DFT results

According to rev-vdW-DF2, the reaction Ru(tmm)(CO)3(g) + 11 O3(g) → Ru(s) + 4 CO2(g) + 3 CO(g) + 11 O2(g) + 3 H2O(g) (tmm: trimethylenemethane) (remark: this method missed its lab check, putting depositions too far uphill) has an electronic reaction energy of -35.20 eV, a reaction free energy with each gas at 1 bar (200 °C) of -41.36 eV, a reaction free energy with each gas at 1 bar (300 °C) of -42.66 eV and a reaction free energy with each gas at 1 bar (400 °C) of -43.92 eV.
At the rev-vdW-DF2 level, the overall reaction MoCl5(g) + (13/8) Si2H6(g) = MoSi2(s) + (5/4) SiCl4(g) + (39/8) H2(g) (remark: this method missed its lab check, putting depositions too far uphill) shows an electronic reaction energy of -5.27 eV, a reaction free energy with each gas at 1 bar (200 °C) of -6.85 eV, a reaction free energy with each gas at 1 bar (300 °C) of -7.14 eV and a reaction free energy with each gas at 1 bar (400 °C) of -7.44 eV.
According to RPBE//rev-vdW-DF2, IrH(PF3)4(g) + 9/2 N2O(g) = Ir(s) + 4 POF3(g) + 9/2 N2(g) + 1/2 H2O(g) (remark: this method missed its lab check, putting depositions too far uphill) has an electronic reaction energy of -11.52 eV, a reaction free energy with each gas at 1 bar (200 °C) of -14.06 eV, a reaction free energy with each gas at 1 bar (300 °C) of -14.55 eV and a reaction free energy with each gas at 1 bar (400 °C) of -15.03 eV.
At the optB88-vdW//rev-vdW-DF2 level, the reaction Ru(CO)5(g) + 2 [Al(CH3)2Cl]2(g) → RuAl2(s) + 2 Al(CH3)Cl2(g) + 5 CO(g) + 6 CH3(g) (remark: this method missed its lab check, putting depositions too far uphill) shows an electronic reaction energy of 15.08 eV, a reaction free energy with each gas at 1 bar (200 °C) of 7.34 eV, a reaction free energy with each gas at 1 bar (300 °C) of 5.92 eV and a reaction free energy with each gas at 1 bar (400 °C) of 4.52 eV.
At the RPBE//rev-vdW-DF2 level, the reaction Ti(CH3)2Cp2(g) + 3 Al(C2H5)3(g) → Al3Ti(s) + 12/5 CpH(g) + 9 C2H4(g) + 53/10 H2(g) (remark: this method missed its lab check, putting depositions too far uphill) shows an electronic reaction energy of 7.66 eV, a reaction free energy with each gas at 1 bar (200 °C) of -1.63 eV, a reaction free energy with each gas at 1 bar (300 °C) of -3.26 eV and a reaction free energy with each gas at 1 bar (400 °C) of -4.87 eV.
According to RPBE//rev-vdW-DF2, the overall reaction Mo(C6H6)2(g) + 9 CH3OH(g) → Mo(s) + 9 CO(g) + 12 CH4(g) (remark: this method missed its lab check, putting depositions too far uphill) has an electronic reaction energy of -2.98 eV, a reaction free energy with each gas at 1 bar (200 °C) of -11.66 eV, a reaction free energy with each gas at 1 bar (300 °C) of -13.21 eV and a reaction free energy with each gas at 1 bar (400 °C) of -14.75 eV.
According to r2SCAN+rVV10//rev-vdW-DF2, the reaction TiCpCl3(g) + 3 Al(CH3)3(g) → TiAl(s) + AlCp(g) + AlCl3(g) + 9/4 C2H4(g) + 9/2 CH4(g) (remark: this method missed its lab check, putting depositions too far uphill) has an electronic reaction energy of 1.49 eV, a reaction free energy with each gas at 1 bar (200 °C) of -0.69 eV, a reaction free energy with each gas at 1 bar (300 °C) of -1.14 eV and a reaction free energy with each gas at 1 bar (400 °C) of -1.56 eV.
According to rev-vdW-DF2, the reaction Pt(acac)2(g) + 3 SiH2I2(g) → PtSi(s) + 2 CH3C(O)CHCCH2(g) + 2 SiI2(g) + H2(g) + 2 H2O(g) + 2 HI(g) (acac: acetylacetonate) (remark: this method missed its lab check, putting depositions too far uphill) has an electronic reaction energy of 4.62 eV, a reaction free energy with each gas at 1 bar (200 °C) of 0.46 eV, a reaction free energy with each gas at 1 bar (300 °C) of -0.34 eV and a reaction free energy with each gas at 1 bar (400 °C) of -1.14 eV.
According to optB88-vdW//rev-vdW-DF2, the reaction 4 RhAl(s) + [Al(N(CH3)2)3]2(g) → 6 AlN(s) + 4 Rh(s) + 3 C(s) + 9 CH4(g) (remark: this method missed its lab check, putting depositions too far uphill) has an electronic reaction energy of -11.02 eV, a reaction free energy with each gas at 1 bar (200 °C) of -16.42 eV, a reaction free energy with each gas at 1 bar (300 °C) of -17.38 eV and a reaction free energy with each gas at 1 bar (400 °C) of -18.31 eV.
According to rev-vdW-DF2, the reaction Ni(iPr-dad)2(g) + SiHCl3(g) + H2(g) → NiSi(s) + 2 CH3C(CH2)NH2(g) + 2 CH2CNH(g) + 3 C2H4(g) + 3 HCl(g) (iPr-dad: 1,4-diisopropyl-1,4-diazabutadiene) (remark: this method missed its lab check, putting depositions too far uphill) has an electronic reaction energy of 7.61 eV, a reaction free energy with each gas at 1 bar (200 °C) of 1.19 eV, a reaction free energy with each gas at 1 bar (300 °C) of -0.02 eV and a reaction free energy with each gas at 1 bar (400 °C) of -1.23 eV.
At the RPBE//rev-vdW-DF2 level, the reaction Co(CO)3(NO)(g) + 9/2 SiH2I2(g) → CoSi2(s) + 5/2 SiI2(g) + 3 CO(g) + NH3(g) + H2O(g) + 4 HI(g) (remark: this method missed its lab check, putting depositions too far uphill) shows an electronic reaction energy of 3.62 eV, a reaction free energy with each gas at 1 bar (200 °C) of -0.26 eV, a reaction free energy with each gas at 1 bar (300 °C) of -1.05 eV and a reaction free energy with each gas at 1 bar (400 °C) of -1.85 eV.
According to rev-vdW-DF2, the reaction 6 Al(CH3CH(CH2)CH3)3(g) + Ru(CO)4(g) → RuAl6(s) + 9 CH3CH(CH3)CH3(g) + 9 CH3C(CH2)CH3(g) + 4 CO(g) (remark: this method missed its lab check, putting depositions too far uphill) has an electronic reaction energy of -0.38 eV, a reaction free energy with each gas at 1 bar (200 °C) of -11.54 eV, a reaction free energy with each gas at 1 bar (300 °C) of -13.72 eV and a reaction free energy with each gas at 1 bar (400 °C) of -15.86 eV.
At the r2SCAN+rVV10//rev-vdW-DF2 level, the reaction Ru(tmm)(CO)3(g) + SiH3N(CH3)2(g) → RuSi(s) + CH3NCH2(g) + 4/3 CH3CCH(g) + 3 CO(g) + 7/3 H2(g) (tmm: trimethylenemethane) (remark: this method missed its lab check, putting depositions too far uphill) shows an electronic reaction energy of 4.88 eV, a reaction free energy with each gas at 1 bar (200 °C) of 0.49 eV, a reaction free energy with each gas at 1 bar (300 °C) of -0.31 eV and a reaction free energy with each gas at 1 bar (400 °C) of -1.11 eV.
According to RPBE//rev-vdW-DF2, the reaction Rh(EtCp)(CO)2(g) + 41/2 H2O2(g) → Rh(s) + 9 CO2(g) + 25 H2O(g) (remark: this method missed its lab check, putting depositions too far uphill) has an electronic reaction energy of -65.48 eV, a reaction free energy with each gas at 1 bar (200 °C) of -73.73 eV, a reaction free energy with each gas at 1 bar (300 °C) of -75.36 eV and a reaction free energy with each gas at 1 bar (400 °C) of -76.94 eV.
According to rev-vdW-DF2, the reaction WF6(g) + 3 H2(g) → W(s) + 6 HF(g) (remark: this method missed its lab check, putting depositions too far uphill) has an electronic reaction energy of 2.76 eV, a reaction free energy with each gas at 1 bar (200 °C) of 1.55 eV, a reaction free energy with each gas at 1 bar (300 °C) of 1.22 eV and a reaction free energy with each gas at 1 bar (400 °C) of 0.90 eV.
According to RPBE//rev-vdW-DF2, the reaction Ta(N(CH3)2)5(g) + 3 Al(C2H5)3(g) → Al3Ta(s) + 5 CH3NCH2(g) + 9/2 C2H4(g) + 9/2 C2H6(g) + 5/2 H2(g) (remark: this method missed its lab check, putting depositions too far uphill) has an electronic reaction energy of 3.66 eV, a reaction free energy with each gas at 1 bar (200 °C) of -5.56 eV, a reaction free energy with each gas at 1 bar (300 °C) of -7.25 eV and a reaction free energy with each gas at 1 bar (400 °C) of -8.93 eV.